DFT results

According to rev-vdW-DF2, orthorhombic MoW₃Se₈ in Pmm2 (-1.6% uniaxial strain along [100]) (remark: doubtful) has an electron effective mass m* of 0.66 m_e.
According to r2SCAN, InScAl2N4 in P3m1 has an electron effective mass m* of 0.29 m_e.
According to LDA, cubic Mg₃Na₂Te₄ in P-43m has an electron effective mass m* of 0.18 m_e.
At the r2SCAN level, Rb2AgYCl6 in Fm-3m shows an electron effective mass m* of 0.40 m_e.